VAu in Pm-3m, No. 221; PET-OMat-S (machine-learned potential); volume: 16.5 Å3/atom
AgPS3 in Immm; DFT (PBEsol) (remark: doubtful: it relaxed to a cell whose proportions differ from the given one's by over 8%); effective mass of electrons: 0.52 m_0
Co6PdGe4 in P3m1; HSE12; magnetization M: 0.94 μ_B/atom
Ta2Nb5 in I4/mmm, No. 139, +2% biaxial strain in the (001) plane, other dimensions held; r2SCAN meta-GGA; electronic density of states near the Fermi level (within about 0.2 eV): 1.447 states/eV per atom; strain energy E_s: 16.84 meV/atom; ⟨σ_∥⟩ (tension positive): 7.535 GPa